First-principles data

Task: estimate the DFT (PBE) result for rhombohedral Ta$_{3}$Nb$_{3}$Pb$_{2}$ in R32 ((0001) plane strained biaxially by +2.4%).
Answer: (0001) out-of-plane strain -2.961 %

Task: estimate the DFT-LDA result for cubic BaSrTi$_{2}$O$_{6}$ in Fm$\bar{3}$m ((001) plane strained biaxially by +3%).
Answer: density 5.555 g/cm3, average nearest-neighbour interatomic distance 2.130 Å, minimum first-shell distance around Ti 1.921 Å, distance from titanium to the furthest atom in its first coordination sphere 2.013 Å and (001) out-of-plane strain -1.737 %

Task: estimate the DFT (PBEsol) result for orthorhombic Co$_{3}$Ni$_{2}$Si$_{10}$ in Immm ((001) plane strained biaxially by -1.5%).
Answer: average volume per atom 12.4 Å³/atom

Q: What does RPBE give for trigonal Ge$_{2}$SbGaTe$_{5}$ in P3m1 ((0001) plane strained biaxially by +2.4%) (remark: doubtful)?
A: The electronic DOS in a window of about ±0.2 eV centered on the Fermi energy is 0.184 states/eV per atom.